DFT results

Within r²SCAN, Na$_{2}$RaSiS$_{4}$ (space group I$\bar{4}$2m, no. 121) is found to have a volume of 25.4 Å³/atom.

In$_{2}$GaP$_{2}$Bi (space group Cm, no. 8) was studied in r²SCAN, where its volume equals 27.3 Å³/atom.

Within PET-MAD-S 1.6 (machine-learned potential), SrIn$_{2}$PbCl$_{6}$ (space group R3, no. 146) is found to have a volume of 33.7 Å³/atom.

Ga2Al2P3As (space group P3m1) was studied in LDA, where its volume equals 20.5 Å³/atom.